DFT results

With DD-PBE0 on HSE06 geometries, we obtain for Nb on Al's site in alpha-Al2O3 (R-3c) (charge -1, spin 3/2, about C3 symmetry, nucleus: Al with 6 O at 1.81 to 1.98 Å, 3.55 Å from the atom with the most spin, mean of 3 alike) an e²qQ/h of ²⁷Al of -4.56 MHz and a net unpaired spin inside the atomic Voronoi polyhedron of 0.004 electrons.